Computed values

formula & symmetry & system & theory & remark & E_surf [J/m^2] & lab value \\
\hline
MnS2 (manganese disulfide) & Pa-3, #205 & (001) surface, film thickness 10.9 Å & WC & doubtful: it includes the strain energy of another functional's geometry & 1.21 & - \\
sapphire (alumina) & - & (0001) surface, film thickness 4.4 Å & DFT (PBEsol) & doubtful: it includes the strain energy of another functional's geometry & 2.09 & Al2O3 (R-3c): mean surface energy = 1 J/m² (from equilibrium with liquid nickel, sessile drop) \\